{"formula": "cementite-type Co3C", "xc": "rev-vdW-DF2", "nearest-neighbor Co-Co distance [Å]": 2.405, "nearest-neighbor C-C distance [Å]": 3.000, "d_min(C-Co) [Å]": 1.915}
{"formula": "Σ5 (310)[001] symmetric tilt grain boundary in fluorite CoSi2", "xc": "r2SCAN", "remark": "a lower structure may exist", "d_min(Co-Co) [Å]": 2.49, "closest Co-Si approach [Å]": 2.18, "d_min(Si-Si) [Å]": 2.38}
{"formula": "Σ19 (331) twin boundary in B20 CoSi", "xc": "r2SCAN", "remark": "r2SCAN probably overstates its magnetism; the boundary was relaxed in a higher electronic state", "nearest-neighbour Co–Co distance [Å]": 2.46, "minimum Co–Si interatomic distance [Å]": 2.13, "nearest-neighbour Si–Si distance [Å]": 2.33}